Computed values

When the reaction O-H* + SiHMe(OEt)2 → O-SiHMe(OEt)* + EtOH (first ligand exchange) on α-cristobalite SiO2(101) slab with 4.9 single Si–OH groups per square nanometer of surface (1.63 nm² cell) is calculated with transition-state theory on rev-vdW-DF2//r2SCAN+rVV10 (remark: r2SCAN+rVV10 missed its lab check on barriers), the log10 k for the surface reaction of the adsorbed reactant (k in s⁻¹, 100 °C) is -0.8, the log10 k for the surface reaction of the adsorbed reactant (k in s⁻¹, 200 °C) is 2.1, the log10 k for the surface reaction of the adsorbed reactant (k in s⁻¹, 300 °C) is 3.9 and the log10 k for the surface reaction of the adsorbed reactant (k in s⁻¹, 400 °C) is 5.3.

We ran transition-state theory on HSE06-D3(BJ)//r2SCAN+rVV10 with a ωB97M-V cluster correction on the etch step (*Ge)GeHCl2 + HF(g) + H2O(g) → *GeH + GeHCl2F(g) + H2O(g) (HF breaking the last Ge-Ge back bond, with H2O as the proton's relay) on Ge(111) with a monolayer of H (one on each outermost Ge atom) (1.25 nm² cell) (remark: r2SCAN+rVV10 missed its lab check on barriers; a lower path may exist) and found that its log₁₀ of the surface reaction rate constant k (s⁻¹) from the adsorbed state at 25 °C is -23.6, its log₁₀ of the surface reaction rate constant k (s⁻¹) from the adsorbed state at 250 °C is -8.7 and its log₁₀ of the surface reaction rate constant k (s⁻¹) from the adsorbed state at 600 °C is -0.8.

We ran transition-state theory on r2SCAN+rVV10 on the reaction B-N-H* + AlCl3 → B-N-AlCl2* + HCl (next cycle's ligand exchange; following N-H* + BCl3 → N-BCl2* + HCl and then N-BCl2* + NH3 → N-BCl(NH2)* + HCl and then N-BCl(NH2)* + NH3 → N-B(NH2)2* + HCl; the grafted B is bonded to one NH of the surface) on β-phase Si3N4(0001) at coverages of 6.0 NH2 nm⁻² and 6.0 NH nm⁻² (1.50 nm² cell) (remark: this method missed its lab check on barriers; the products lie above the transition state) and found that its log10 k for the surface reaction of the adsorbed reactant (k in s⁻¹, 100 °C) is 3.9, its log10 k for the surface reaction of the adsorbed reactant (k in s⁻¹, 200 °C) is 5.8, its log10 k for the surface reaction of the adsorbed reactant (k in s⁻¹, 300 °C) is 7.1 and its log10 k for the surface reaction of the adsorbed reactant (k in s⁻¹, 400 °C) is 8.0.